compound, symmetry, theory, bandwidth of hyperbolic dispersion [eV], interband ε_2 averaged over 800–2500 nm
Hf-Cu-Ga compound HfCuGa, P6₃/mmc, r²SCAN, 0.00, 15
CaCoSn3, I4mm, r²SCAN, 0.00, 35
Ba-Mg-Ag compound BaMg₄Ag₂, P4₂/mnm, r²SCAN, 0.00, 41
Sc4ZnAl3, R-3m, r²SCAN, 0.00, 16
Ca-Cu-Sn compound Ca₃Cu₄Sn₄, C2/m, r²SCAN, 0.00, 25
Ba-Ag-Ga compound Ba₄Ag₃Ga, Pmm2, r²SCAN, 0.00, 29
Zr₄CuP (zirconium copper phosphide), P4/mcc, r²SCAN, 0.00, 48
Nb-Co-Pd compound Nb₂CoPd, P4/mmm, r²SCAN, 0.00, 46
Sr-Mg-Cu compound SrMg₃Cu₂, P6/mmm, r²SCAN, 0.00, 40
Mg-Ag compound Mg₁₅Ag, P6̄m2, r²SCAN, 0.00, 71
Ca2Pt4GaSi3, P-4m2, r²SCAN, 0.00, 44
Ba-Ag-In compound Ba₄AgIn₂, I4/mmm, r²SCAN, 0.00, 25